Task: estimate the HSE06 result for a Ge_{As} center in c-boron arsenide (charge -1).
Answer: distance from Ge to B (the 4 nearest B) 2.07 Å and stretching force constant between Ge and B (the 4 nearest B) 9.3 eV/Å²